| Compound | Space group | Functional | Formation energy per atom [eV/atom] |
|---|---|---|---|
| Zn2GeSe2S2 | Fmm2 | r2SCAN | -0.67 |
| TlCaI3 | R-3 | r2SCAN+rVV10 | -1.36 |